{"formula": "tetragonal perovskite SrRuO₃", "sg": "No. 140", "case": "dilute limit of Hf doping", "xc": "r²SCAN", "remark": "it replaces Ru; with a chemical potential of -1.12 eV for the replaced atom", "enthalpy of solution from the pure element [eV]": -9.12}
{"formula": "Ir₃Si₇(211) slab", "sg": "No. 229", "case": "terminated by 2 Si, with Ir₃Si₃ beneath, from the bulk band edges", "xc": "r²SCAN", "IP [eV]": 4.63}